Simulation summary

Within RPBE//r²SCAN+rVV10, the etch step (*O)3SiF + HCl(g) + NH3(g) → (*O)2SiClF + *OH + NH3(g) (HCl breaking the Si-O back bond, with NH3 as the proton's relay) on α-cristobalite SiO2(101) with 4.9 single silanols per nm² (1.63 nm² cell) (remark: not checked against measurements; a better way to the gas may need less; the product is barely a minimum) is found to have a desorption energy E_des of the volatile product of 0.06 eV.